Simulation summary

potassium metaperiodate [I4<sub>1</sub>/a]
functional: DFT-r2SCAN
NN I–O separation: 1.78 Å
NN K–O separation: 2.78 Å

Pm<sub>2</sub>O<sub>2</sub>(CO<sub>3</sub>) [Cmcm]
functional: DFT-r2SCAN
NN C–O separation: 1.27 Å
NN Pm–O separation: 2.36 Å

Ni<sub>5</sub>Ge<sub>2</sub> [C2/c]
functional: DFT-r2SCAN
NN Ni–Ge separation: 2.34 Å

Am2Zr7O16 [R-3]
functional: DFT-r2SCAN
NN Zr–O separation: 2.05 Å
NN Am–O separation: 2.52 Å

MnCr<sub>2</sub>F<sub>8</sub> [I-42m]
functional: r²SCAN+U
NN Cr–F separation: 1.87 Å
NN Mn–F separation: 2.07 Å

CuAgZn [P4/nmm]
functional: DFT-r2SCAN
d<sub>NN</sub>(Cu–Cu): 2.49 Å
NN Cu–Zn separation: 2.51 Å
NN Ag–Zn separation: 2.73 Å

MgTiRhIn [F-43m]
functional: DFT-r2SCAN
NN Mg–In separation: 2.78 Å
NN Mg–Ti separation: 2.78 Å
NN Ti–Rh separation: 2.78 Å

MnPtZn<sub>2</sub> [Fm-3m]
functional: DFT-r2SCAN
NN Mn–Zn separation: 2.63 Å
NN Pt–Zn separation: 2.63 Å

Y<sub>4</sub>RhPd<sub>3</sub> [Pmm2]
functional: DFT-r2SCAN
NN Y–Rh separation: 2.78 Å
d<sub>NN</sub>(Pd–Pd): 2.86 Å
NN Y–Pd separation: 2.90 Å

Mg<sub>6</sub>Ag<sub>5</sub>Zn [P2/m]
functional: DFT-r2SCAN
NN Mg–Ag separation: 2.85 Å
NN Mg–Zn separation: 2.85 Å

Cu<sub>2</sub>HfTeSeS [C2/m]
functional: DFT-r2SCAN
NN Cu–S separation: 2.31 Å
NN Hf–S separation: 2.40 Å
NN Cu–Se separation: 2.49 Å
NN Cu–Te separation: 2.56 Å

Mg<sub>2</sub>AgSn [P2<sub>1</sub>/m]
functional: DFT-r2SCAN
NN Mg–Ag separation: 2.79 Å
NN Ag–Sn separation: 2.86 Å
NN Mg–Sn separation: 2.93 Å

C36 Laves phase HfZn<sub>2</sub>
functional: DFT-r2SCAN
d<sub>NN</sub>(Zn–Zn): 2.50 Å
NN Hf–Zn separation: 3.01 Å

Zr<sub>6</sub>Zn<sub>5</sub>Ga [Immm]
functional: DFT-r2SCAN
NN Zr–Zn separation: 2.85 Å
NN Zr–Ga separation: 2.88 Å

NpAm6O12 [R-3]
functional: DFT-r2SCAN
NN Np–O separation: 2.11 Å
NN Am–O separation: 2.26 Å

HfTa3Co2 [Fmm2]
functional: DFT-r2SCAN
d<sub>NN</sub>(Co–Co): 2.53 Å
NN Ta–Co separation: 2.59 Å
NN Hf–Co separation: 2.64 Å

Mg<sub>2</sub>Pd<sub>3</sub>Zn<sub>3</sub> [Pmmm]
functional: DFT-r2SCAN
NN Mg–Pd separation: 2.66 Å
NN Pd–Zn separation: 2.66 Å
d<sub>NN</sub>(Zn–Zn): 2.71 Å

LiFe<sub>2</sub>Cl<sub>6</sub> [C2]
functional: r²SCAN+U+rVV10
NN Fe–Cl separation: 2.18 Å
NN Li–Cl separation: 2.44 Å

Y<sub>3</sub>Zr<sub>3</sub>IrTe<sub>2</sub> [P-62m]
functional: DFT-r2SCAN
NN Zr–Ir separation: 2.72 Å
NN Y–Te separation: 3.15 Å

Sn<sub>3</sub>Se<sub>2</sub>I<sub>2</sub> [C2/m]
functional: r²SCAN+rVV10
NN Sn–Se separation: 2.78 Å
NN Sn–I separation: 3.14 Å

Y5FeAu2 [Pbam]
functional: DFT-r2SCAN
NN Y–Fe separation: 2.60 Å
NN Y–Au separation: 2.92 Å

MnRu<sub>2</sub>Rh<sub>9</sub> [P-1]
functional: DFT-r2SCAN
NN Ru–Rh separation: 2.63 Å
NN Mn–Rh separation: 2.66 Å

Mn<sub>2</sub>NiRh<sub>5</sub> [Pbam]
functional: DFT-r2SCAN
NN Mn–Rh separation: 2.61 Å
NN Ni–Rh separation: 2.62 Å

Ca<sub>3</sub>ZnN [Pm-3m]
functional: DFT-r2SCAN
NN Ca–N separation: 2.43 Å
NN Ca–Zn separation: 3.44 Å